Computed values

Cu₃Sc₃Sb₄ (I4̄3d, No. 220) was studied in G0W0 from r2SCAN, where its theoretical E_g,dir − E_g (G0W0, no excitonic effects) equals 0.06 eV.